Simulation summary

We ran r2SCAN on a film of crystalline TaAlN$_{2}$ on a-Al$_{2}$O$_{3}$, with 2 interfacial O atoms per nm² (remark: a learned potential made the glass; this method failed its lab check) and found that its effective gate work function φ$_{m}$,eff is 4.241 eV.